Computed values

TeO2 [Pnma] by r2SCAN meta-GGA -> formation energy from the elements -1.02 eV atom⁻¹ [measured: TeO2 (P41212): formation enthalpy -77.69 kcal/mol (298 K)]